According to r2SCAN+rVV10 with HSE06 band edges, ScAl3C3(10-10) with a Nb3S4(11-20) overlayer (remark: this method failed a lab check: a barrier's change between two metals on one substrate) has an electron barrier of 0.149 eV and a hole barrier of 0.581 eV. According to r2SCAN+rVV10 with HSE06 band edges, cadmium tin phosphide (110) with a dinickel silicide (101) overlayer (remark: this method failed a lab check: a barrier's change between two metals on one substrate) has an electron barrier of 0.251 eV and a hole barrier of 0.948 eV. At the r2SCAN+rVV10 with HSE06 band edges level, yttrium fluorosulfide (10-10) with a molybdenum disilicide (101) overlayer, coincidence cell 2 (remark: this method failed a lab check: a barrier's change between two metals on one substrate) shows an electron barrier of 1.18 eV and a hole barrier of 2.35 eV. At the r2SCAN with HSE06 band edges level, gallium/indium arsenide (110) (remark: this method failed a lab check: a barrier's change between two contacts on one III–V crystal; this method failed a lab check: a barrier's change between two nitrides or other such compounds on Si or Ge) shows an electron barrier of -0.280 eV and a hole barrier of 0.529 eV.